DFT results

orthorhombic Pb3O(BO3)F in Pbcm
functional: r2SCAN and r2SCAN+rVV10
electronic permittivity: 4.56
refractive index: 2.14
birefringence: 0.104
reflectance below the gap: 0.131
electronic polarisability: 18.9 Å³ per formula unit
highest polar longitudinal frequency: 1283 cm-1

monoclinic TbS2 (terbium disulfide) in P21/c, 300 K
functional: r2SCAN meta-GGA
lattice thermal conductivity: 2.9 W/(m K)
isotopically pure lattice thermal conductivity: 2.9 W/(m K)
lattice thermal conductivity in 100 nm grains: 2.1 W/(m K)
lattice thermal diffusivity: 1.5 mm²/s
isochoric heat capacity: 1.87 MJ/(m³ K)
heat capacity weighted anharmonic linewidth percent of frequency: 1.9

cubic TmRuGa3 in Pm-3m
functional: r2SCAN meta-GGA
root mean square Fermi speed: 0.53 ×10⁶ m/s
coupling weighted logarithmic mean phonon energy: 13 meV
coupling weighted root mean square phonon energy: 16 meV
lambda times mean square phonon energy: 97 meV²
phonon energy below which half of lambda lies: 14 meV
highest phonon energy: 31 meV

Ba2Te3 in P-1, holes
functional: HSE06 with spin–orbit coupling
Seebeck coefficient at 300 K (doping 1e+18 per cm³): 575 μV/K
Seebeck coefficient at 300 K (doping 1e+19 per cm³): 378 μV/K
Seebeck coefficient at 300 K (doping 1e+20 per cm³): 197 μV/K
Seebeck coefficient at 300 K (doping 1e+21 per cm³): 72 μV/K

MnPS3 in P-31m
functional: PBEsol+U
static dielectric constant: 9.2

orthorhombic ordered Hg0.5Zn0.5S in Pmn21
functional: r2SCAN meta-GGA
remark: signs depend on the cell's orientation
ions' part of the Pockels coefficient (r51): -6.23 pm/V
ions' part of the Pockels coefficient (r13): -4.26 pm/V
ions' part of the Pockels coefficient (r23): 3.19 pm/V
ions' part of the Pockels coefficient (r42): 1.84 pm/V
ions' part of the Pockels coefficient (r33): -0.03 pm/V

monoclinic AgZnGaSe3 in Cm
functional: HSE06 with spin–orbit coupling
undoped Seebeck coefficient (900 K): -405 μV/K

orthorhombic MgSnAsP in I212121
functional: r2SCAN meta-GGA
refractive indices for light polarised (along a): 2.941
refractive indices for light polarised (along b): 2.935
refractive indices for light polarised (along c): 3.041